First-principles data

Within r2SCAN, an O atom (bonded to 1 In and 3 Ga; 3.87 Å from the defect) at an O vacancy (charge +2; the missing O was bonded to 3 Ga; nearest metals Ga at 2.0 Å, Ga at 2.1 Å, Ga at 2.2 Å, Ga at 2.9 Å and Ga at 3.5 Å) in amorphous In-Ga-Zn oxide (In:Ga:Zn = 1:4:1) (remark: such values missed their lab check; a learned potential made the glass; includes a lasting rearrangement of the glass; the sign means little, as η is near 1) is found to have a C_Q(¹⁷O) of -2.08 MHz and a quadrupolar asymmetry of 0.97. the oxidative addition (OA) saddle point of the gas-phase reaction RhH(CO)3 + H2O → RhH2(OH)(CO)3 (singlet PES) was studied in ωB97X-D3(BJ), where its length of the breaking O–H bond equals 1.49 Å, its MBO of the breaking O–H bond equals 0.29, its length of the developing rhodium–oxygen bond equals 2.11 Å, its MBO(Rh···O) for the bond being formed equals 0.59, its length of the developing rhodium–hydrogen bond equals 1.59 Å and its MBO(Rh···H) for the bond being formed equals 0.64. Within DD-r2SCAN, C on N's site next to a vacancy of B in BN (space group F-43m) (in its lowest form at each charge) (remark: not checked against measurements) is found to have a lowest eigenvalue of the elastic dipole tensor in charge state -1, with the Fermi level at the VBM (positive for lattice expansion) of -3.1 eV, a median eigenvalue of Pij for q = -1 and EF = Ev (positive = lattice expansion) of 8.3 eV and a maximum eigenvalue of the elastic dipole tensor Pij for q = -1 and EF = E_VBM (positive = expansive) of 15.5 eV. Within r2SCAN on HSE06 geometries, the Zn_Si defect in sinoite (Si2N2O) (charge state +1, total spin 3/2, approximate point group C1) (remark: not fully relaxed) is found to have a total spin-up minus spin-down population of the N atoms of 2.67 electrons, a total spin-up minus spin-down population of the O atoms of 0.28 electrons, a total spin-up minus spin-down population of the Si atoms of -0.01 electrons and a total spin-up minus spin-down population of the Zn atoms of 0.07 electrons.